With r2SCAN with HSE06 band edges, we obtain for H in an interstitial position in LaV2O6(IO3) in Pbcm, no. 57 (chemical potentials set by the host's decomposition products) (remark: further charges may be stable) a formation energy with Fermi level at valence band top (charge +1) of -1.30 eV and a formation energy with Fermi level at valence band top (charge 0) of 1.20 eV.